Calculated properties

## amorphous In-Zn oxide (In:Zn = 2:1), O atom (bonded to 3 In and 1 Zn; 3.35 Å from the defect) at interstitial H (charge +1; as a hydroxyl; nearest metals Zn at 2.4 Å, In at 2.6 Å, In at 2.8 Å, In at 2.9 Å and In at 3.0 Å)
LAK on r²SCAN geometries results
remark: such values missed their lab check; a learned potential made the glass; the structure isn't a minimum in HSE06
quadrupole coupling C_Q of ¹⁷O: 3.23 MHz

## interstitial niobium within the layer of free-standing single-layer 2H-WS2
HSE06 results
remark: the same atoms are lower as another defect; not checked against measurements
binding energy of the free neutral atom to the sheet (positive if bound): 0.97 eV

## a-InGaZnO (In:Ga:Zn = 2:3:1), Zn atom (bonded to 4 O and 1 H; to 4 O without the defect; 1.92 Å from the defect) at an O vacancy holding one H (charge +1; as H on metal; the missing O was bonded to 1 In, 1 Ga and 1 Zn; nearest metals In at 1.7 Å, Zn at 2.1 Å, Ga at 2.4 Å, In at 3.2 Å and In at 3.4 Å)
r2SCAN results
remark: not checked against measurements; a learned potential made the glass; includes a lasting rearrangement of the glass; without the cell's charged background, about 0.2 eV higher per unit of positive charge; with the core hole its sign may differ
initial-state Zn 1s binding-energy shift (relative to its element's mean in the defect-free film): -0.05 eV
initial-state Zn 1s binding-energy shift (relative to the same atom without the defect): 0.13 eV

## [Ru(C3H4N2)2(H2O)4]²⁺(aq), octahedral, singlet, ligand bound by 2 ring N, protonated at ring N ×2; ligand, in any protonation state: pyrazole
B3LYP-D4/C-PCM with 12 explicit outer waters results
mean bond length from Ru to the ligand's ring N: 2.030 Å
mean bond length from Ru to water: 2.164 Å
number of hydrogen bonds donated to the outer waters: 10
number of hydrogen bonds accepted from the outer waters: 3

## bixbyite In2O3, As_O, charge +2, spin 1/2, about C1 symmetry, nucleus: As with 1 O at 1.79 Å and 3 In at 2.43 to 2.76 Å, part of the defect and with the most spin
DD-PBE0 on HSE06 geometries results
remark: this charge is never the stable one
quadrupole coupling eQVzz/h of ⁷⁵As: -304 MHz
net spin on the atom (in its Voronoi cell): 0.593 electrons

## amorphous oxide of Ga and Zn in the atomic ratio 2:1, O atom (bonded to 2 Ga and 1 Zn; 3.06 Å from the defect) at an O vacancy (charge +2; the missing O was bonded to 2 Ga and 1 Zn; nearest metals Zn at 2.2 Å, Ga at 2.7 Å, Ga at 3.3 Å, Ga at 3.5 Å and Zn at 3.5 Å)
r2SCAN results
remark: not checked against measurements; a learned potential made the glass; without the cell's charged background, about 0.2 eV higher per unit of positive charge; with the core hole its sign may differ
initial-state O 1s binding-energy shift (relative to its element's mean in the defect-free film): 0.18 eV
initial-state O 1s binding-energy shift (relative to the same atom without the defect): 0.15 eV

## α-Ga2O3 (R-3c) with H on 1.04% of the O sites (6.5×10²⁰ cm⁻³), periodic array of neutral dopants, at the undoped r2SCAN lattice, no spin-orbit coupling
r2SCAN results
remark: not checked against measurements
Fermi level above the conduction band edge (undoped host with as many electrons in jellium): 0.885 eV

## a-InGaZnO (In:Ga:Zn = 5:1:6), Zn atom (neighbours O at 1.93, 1.96, 2.02 and 2.07 Å; nearest metal In at 2.86 Å; 4.72 Å from the defect) at an O vacancy with one H 2.4 Å away (charge 0; as H on metal; the missing O was bonded to 2 In and 2 Zn; the metals nearest to the vacant site are In at 1.8 Å, In at 2.0 Å, In at 2.5 Å, Zn at 2.5 Å and Zn at 2.8 Å)
HSE06 on r²SCAN geometries results
remark: not checked against measurements; a learned potential made the glass; it may ionize in a larger cell; the isotropic part lacks core polarization; this form is never the stable one in HSE06
isotropic ⁶⁷Zn hyperfine coupling: 13.7 MHz
principal ⁶⁷Zn hyperfine value (smallest in size): 13.0 MHz
principal ⁶⁷Zn hyperfine value (middle in size): 13.2 MHz
principal ⁶⁷Zn hyperfine value (largest in size): 14.9 MHz

## 4H-SiC, Y_Si, 1×10²⁰ neutral defects per cm³ on Si k sites of the 4H polytype, 1 unpaired electron each, orientationally averaged
HSE06 (partly with r²SCAN force constants) + T-matrix and Boltzmann transport results
remark: the same calculation in r2SCAN missed its lab check; leaves out scattering by the defect's spin or reorientation; rough, as its electronic state depends on the k-points
lattice thermal conductivity at 200 K: 205 W/(m K)
lattice thermal conductivity at 400 K: 115 W/(m K)
lattice thermal conductivity at 600 K: 84.2 W/(m K)

## isolated Co adatom at the A step of stepped Mg(0001) (square microfacet)
transition-state theory on PBEsol with r²SCAN+rVV10's prefactor results
remark: the same calculation in r2SCAN+rVV10 missed its lab check on barriers; the adatom is metastable, as it's lower once it enters or rearranges the surface
rate per path of hopping along the step's foot (25 °C): 2.8 s⁻¹
rate per path of hopping along the step's foot (100 °C): 780 s⁻¹
rate per path of hopping along the step's foot (250 °C): 470000 s⁻¹
rate per path of hopping along the step's foot (400 °C): 1.6e+07 s⁻¹

## otherwise clean Ge (001)-2×1 surface with +1.5% in-plane lattice strain, reaction SiH3* → SiH2* + H* (decomposition of an adsorbed fragment; the group's H moves to a surface Ge atom that is three or more bonds from its site, and its Si atom bonds to a surface Ge atom that is two bonds from its site) at the two atoms of one dimer (Ge-SiH3 and Ge-H), in-plane supercell area 2.64 nm²
r²SCAN+rVV10 results
remark: other bonds change too; the saddle covers only part of the step
H-Ge distance at the transition state (a bond that the reaction forms): 1.63 Å
Si-Ge distance at the transition state (a bond that the reaction forms): 5.16 Å
Si-H distance at the transition state (a bond that the reaction breaks): 1.91 Å
lower bound on the transition state's imaginary frequency: 391 cm-1

## amorphous oxide of In and Ga in the atomic ratio 1:1, In atom (bonded to 5 O and 1 H; to 6 O without the defect; 2.14 Å from the defect) at an O vacancy holding one H (charge -1; as H on metal; the missing O was bonded to 3 In and 1 Ga; nearest metals Ga at 1.5 Å, In at 2.4 Å, In at 2.4 Å, In at 2.5 Å and Ga at 3.6 Å)
HSE06 on r²SCAN geometries results
remark: such values missed their lab check, which had only other elements; a learned potential made the glass; it may ionize in a larger cell; metals trap two of the electrons, and in HSE06 such forms are almost never as stable as charge +1
quadrupole coupling C_Q of ¹¹⁵In: -489 MHz

## Ni2Si (Pnma), Co2Si-type structure, axes b < a < c, in shear on (010) along [001], other stresses relaxed
r2SCAN results
strain energy (at 21% shear strain): 63.7 meV/atom
strain energy (at 24.5% shear strain): 77.0 meV/atom

## uncoated NiAl(110) substrate, ordered monolayer of the alkyne C20H38 (R-C≡CH → RCC* + ½ H2, R = octadecyl), 3.46 molecules/nm², 2 per cell
optB88-vdW on rev-vdW-DF2 geometries results
remark: this kind of calculation missed its lab check; such changes were mostly too negative; noisy by about 0.05 eV
change in work function on coating: -1.51 eV

## COOH on CO-precovered Rh(211) (5.6 CO/nm²), slab cell with a surface area of 1.07 nm²
rev-vdW-DF2 results
remark: this method missed its lab check on clean surfaces
formation energy (against H2O(g), CH4(g) and H2(g)): 1.13 eV
change in adsorption energy from the clean surface (positive if weaker): 0.16 eV

## free-standing 6-cation-layer (0001) slab of hexagonal P-3m1 La2O3, indexed on a 3.9 × 3.9 × 6.1 Å cell, 2×2 cell, bare, doped with 1 Si for La and 1 N for O per 53 Å² cell, dopants in the second cation layer
r²SCAN+rVV10 results
remark: not checked against measurements
solution energy (taking up α-cristobalite and NH3 and giving off hexagonal La2O3 and H2O): 3.206 eV per Si
change on doping in the vacuum-level step (face near the dopants minus far face): 0.40 eV